r2SCAN meta-GGA run on ordered PtGe₀.₅Si₀.₅ in Pmc2₁, No. 26, neutral V_Pt center (site 1 of 4), 32-atom cell, chemical potentials of the pure elements finished: formation enthalpy = 1.41 eV
DFT-LDA run on SrAg2Zn in R3m, neutral Ag interstitial, 32-atom cell, from the pure elements (remark: doubtful: it includes the strain energy of another functional's geometry) finished: formation enthalpy = -0.15 eV
SOGGA run on CoMnTiGe in F4̄3m, No. 216 (remark: doubtful: the gap is so narrow that the bands may be crossed or inverted) finished: computed energy band gap = 0.07 eV
HSE06 hybrid DFT run on In₂CdS₂Se₂ in C2, No. 5, neutral V_In center (site 1 of 2), calculated in a cell of 35 atoms finished: computed widest DOS gap near the Fermi level EF = 0.686 eV, computed E_LUMO − E_HOMO = 0.041 eV, cell spin magnetic moment = 1 Bohr magnetons, largest local spin magnetic moment μ_spin = 0.177 Bohr magnetons; vs lab value: undoped In2CdS2Se2 (phase not stated): band gap 1.95 eV (298 K)
optB88-vdW run on CoIrCaSi₂ in I4̄m2, No. 119 finished: electronic DOS in a window of about ±0.2 eV centered on the Fermi energy = 0.339 states/eV per atom
HSE06 hybrid DFT run on InCs₂Br₅ in P4/mmm, No. 123 finished: computed energy band gap = 3.07 eV
r2SCAN meta-GGA run on SnZrTi₂Pb₄O₁₂ in Fmm2, No. 42 finished: formation energy = -2.34 eV per atom
HSE06+D3(BJ) run on PdPtSe₄ in C2/m, No. 12, 2D form, number of layers: 1 (remark: doubtful: this k-mesh is coarse for a metal) finished: electron affinity (EA) = 4.77 eV